With DFT (r2SCAN), we obtain for Cd replacing Al at the Σ7 (321)[1̄11] symmetrical tilt grain boundary in face-centred cubic Al (0.30 nm² of boundary per Cd atom, tensile test along the boundary normal at T = 0 K, in-plane lattice constants held fixed, 52-site bicrystal, shortest in-plane dimension 4.9 Å, boundary separation 14 Å, zero strain at the length of the solute-free bicrystal) a d_Al–Al, most-stretched bond, at σ_max of 4.40 angstrom, a maximum cavity radius at peak stress, measured to the closest nucleus of 2.3 angstrom and a greatest lateral slip between neighboring atoms at the critical strain (peak stress) of 0.5 angstrom. Calculations on SiH2Cl2 adsorbed on bare Au(111) (coverage 0.86 per nm², intact) with vdW-DF2 (remark: the same calculation in r2SCAN+rVV10 missed its lab check; the real surface's reconstruction is left out) yield an adsorption energy, negative when adsorption is favourable of -0.36 eV. With rev-vdW-DF2, we obtain for a 2-atom Rh cluster on α-cristobalite SiO2(101) with 4.9 NH2 per nm² (lowest form found, unreacted with the surface) (remark: the same calculation in r2SCAN+rVV10 missed its lab check; may include a change of the surface itself; an atom lies within the surface; the surface is metastable, as it has a lower form) an Eb = [n E_adatom/slab − E_cluster/slab − (n − 1) E_slab]/n of 0.72 eV, an energy to remove one atom from the cluster as an isolated adatom of 1.43 eV, a formation energy per atom relative to the bulk metal of 2.92 eV and a per-atom atomisation energy of the adsorbed cluster into gas-phase atoms, leaving the clean slab of 3.19 eV. With DFT (r2SCAN), we obtain for an Ir dopant on a Ni site in trigonal Ni₂Al₃ (P3̄m1, No. 164) (remark: not checked against measurements) an Ir impurity formation energy, referenced to bulk Ir and bulk Ni of -0.55 eV. With DFT (r2SCAN), we obtain for oxygen vacancy near the interface of (0001)-oriented GaN with HfO₂ (1.5 Å inside the a-HfO₂ layer, measured from interface 2 with the N-face (0001̄) of GaN, site bonded to 3 Hf atoms, with the Fermi level at the GaN VBM and the O₂ molecule as the chemical-potential reference) (remark: one site in one model; not checked against measurements) a formation energy of the +1 charge state of 4.48 eV, a formation energy of the -1 charge state of 9.40 eV and a formation energy of the -2 charge state of 12.68 eV. With HSE06 on r2SCAN+rVV10 geometries, we obtain for Sr-Ge co-doped wurtzite GaN with 4.17% Sr and 4.17% Ge on the cation sites (zero stress, single Ga₄₄Sr₂Ge₂N₄₈ SQS, homogeneous polarization switching via the nonpolar h-BN-like phase) a calculated bandgap energy (at the transition state) of 2.46 eV. With hybrid DFT (HSE06), we obtain for the Y-N pair (Y_{Al}–N_{O}) in corundum (alumina) (lowest-energy configuration for each charge state) (remark: the pair may not be bound; not checked against measurements) a ΔE_form at ε_vol = -1.5% (hydrostatic), q = -1, EF at VBM of 403 meV, a ΔE_form at ε_vol = +1.5% (hydrostatic), q = -1, EF at VBM of -396 meV, a ΔE_form (-2% biaxial strain, (001) plane, q = -1, EF at VBM) of 1006 meV, a ΔE_form (+2% biaxial strain, (001) plane, q = -1, EF at VBM) of -1163 meV, a change in defect formation energy at -1% strain under uniaxial stress along [100] for charge state -1, most favorable orientation, Fermi level at the VBM of 160 meV and a change in defect formation energy at +1% strain under uniaxial stress along [100] for charge state -1, most favorable orientation, Fermi level at the VBM of -217 meV. With r2SCAN ΔSCF on r2SCAN+rVV10 geometries, we obtain for a surface Ni atom (bonded to 5 Si, and to Ta of the adsorbate; 0.2 Å below the adsorbate-free surface's top heavy atom) beside intact adsorbed TaF5 on clean NiSi(010) surface (indexed in Pnma with b as the shortest axis) (areal coverage of 0.89 per square nanometer) (remark: its lab check passed, but had no case like this; the thin slab distorts; the surface is metastable, as it has a lower form; partly dissociated, with a bond stretched by over 18%; its calibration, in a metal, may not carry over; at best metastable, as a reacted form is lower) a Ni 2p3/2 binding energy (referenced to the Fermi level, calibrated to one measured line) of 853.92 eV. With r2SCAN+rVV10, we obtain for the etch step (*C)2(*CF)CF + HF(g) → (*C)(*CF)CF2 + *CH (HF breaking the C-C back bond) on diamond(100)(2×1) with a single F on every dimer atom (1.01 nm² slab model) (remark: this method missed its lab check on barriers) a ΔE‡ relative to the adsorbed reactants of 6.81 eV, a barrier height relative to the separated reactants of 6.69 eV, a ΔE‡_rev of 2.19 eV and an overall energy barrier (largest rise from any state to a later one) of 6.81 eV. Calculations on the reaction Ni(iPr-dad)2(g) + 2 H2(g) → Ni(s) + 4 C2H4(g) + 4 HCN(g) + 4 CH4(g) (iPr-dad: 1,4-diisopropyl-1,4-diazabutadiene) with ωB97M-V with measured sublimation enthalpies (remark: this method missed its lab check) yield an enthalpy of reaction at 298 K of 4.46 eV. Calculations on the band of the bend of SiH bonded to four Mo (the higher in wavenumber of 2 such; one mode per cell) at the reacting site after the step SiH3* → SiH2* + H* (earlier: SiH4 dissociates at its bond to H) on clean (110) surface of molybdenum (A_cell = 1.1 nm²) with r2SCAN+rVV10 (remark: not checked against measurements; the product may have lower forms) yield an IR band intensity per simulation cell (electric field along the surface normal) of 2.5 km/mol. With r2SCAN molecular dynamics, we obtain for the recoil ejection of OH from the surface of hydroxylated MgO(111), with 13.1 bridging OH per nm² (OH launched as a whole with 6.9 eV along the outward normal, its O having 3 bonds to surface Mg and lying 0.96 Å below the outermost atom, 0.91 nm² surface cell, T = 0 K, single trajectory) (remark: the fragment may still share charge with the slab where its flight was stopped) an instantaneous restoring force experienced by the OH moiety at time 6.21 fs of 2.45 eV/Å, an instantaneous restoring force experienced by the OH moiety at time 13.02 fs of 1.95 eV/Å, an instantaneous restoring force experienced by the OH moiety at time 19.26 fs of 1.34 eV/Å, an instantaneous restoring force experienced by the OH moiety at time 27.44 fs of 1.28 eV/Å, an instantaneous restoring force experienced by the OH moiety at time 36.31 fs of 1.05 eV/Å and an instantaneous restoring force experienced by the OH moiety at time 45.31 fs of 0.66 eV/Å.